Calculated properties

Q: What does r²SCAN, against HSE06's band edges give for a Bi_{Se} center in CdBe2Se3 (cadmium beryllium selenide) [Fdd2, #43]?
A: The acceptor level above the VBM is 1.57 eV and the min(ET − EV, EC − ET) for the deepest defect level is 1.57 eV.

Task: estimate the DFT-r2SCAN result for TiIrSi (titanium iridium silicide) [Pnma, #62].
Answer: fluorine adsorption energy calculated with the r²SCAN functional -1.663 eV

Task: estimate the r²SCAN+rVV10 result for the (001) surface plane of Sb2S6O21 [P-1, #2].
Answer: depth of the conduction band minimum below the vacuum level in semilocal DFT 4.11 eV and ionization potential (semilocal DFT) 9.22 eV

Q: What does r²SCAN+rVV10 give for black ZnP2?
A: The elongation ratio of the Wulff shape is 1.13, the particle flatness (Wulff model) is 1.206, the area fraction of the dominant facet family in the Wulff shape is 44 %, the area-weighted mean surface energy from the Wulff construction is 0.84 J m-2, the formation energy E_f of 5 nm NPs is -0.177 eV atom⁻¹ and the ECS sphericity is 0.90.

Q: What does HSE06+TS (on r²SCAN+rVV10's structures) give for PbBiS2F [P4/nmm, #129] (scheme: MBD-FI, parts: layers)?
A: The exfoliation energy from HSE06 with the Tkatchenko–Scheffler correction is 37.2 meV Å⁻².

Q: What does DFT-HSE06 give for Ag2HgSnSe3S [Cm, #8]?
A: The theoretical Eg^dir is 0.60 eV and the theoretical SOC-corrected band gap is 0.54 eV.

Task: estimate the r²SCAN+rVV10 result for anti-bixbyite Zn3N2 (spin polarization neglected).
Answer: density ρ 6.55 g/cm³ and E_coh 3.00 eV atom⁻¹
In experiments on Zn3N2 (cubic, Ia-3), the density is 6.22 g/cm³ (298 K).

Task: estimate the DFT-r2SCAN result for Zr15SnO32 (zirconium tin oxide) [P1, #1].
Answer: G 86 GPa and elastic modulus 225 GPa

Q: What does r²SCAN, against HSE06's band edges give for a Mn_{Si} center in Hf7SiO16 [P1, #1]?
A: The donor energy level below the bottom of the conduction band is 5.34 eV, the acceptor level above the VBM is 2.63 eV and the min(ET − EV, EC − ET) for the deepest defect level is 2.84 eV.

Task: estimate the DFT-r2SCAN result for the (001) surface plane of LaMo6Se4S4 [P1, #1].
Answer: E_surf 0.63 J m-2

Q: What does PET-MAD, on structures that it relaxed and DFT didn't give for the (001) surface plane of K-Pd-Sn compound KPdSn3 [I4mm, #107] (remark: on the first side of (001), C next to Pd, O to K, Pd and Sn)?
A: The dissociative adsorption barrier of gas-phase CO2 (MLIP, on MLIP-relaxed structures) is 0.75 eV, the dissociation barrier of adsorbed CO2 (MLIP, on MLIP-relaxed structures) is 1.55 eV, the transition-state energy for CO2 dissociation (MLIP energies and geometries) is 0.75 eV and the machine-learned force field (MLFF) energy of side-by-side CO2 dissociation products at MLFF-optimized geometries is 0.33 eV.

Task: estimate the DFT-HSE06 result for Ge3SiTe4 [Pmn2_1, #31].
Answer: theoretical Eg^dir 0.48 eV and theoretical SOC-corrected band gap 0.36 eV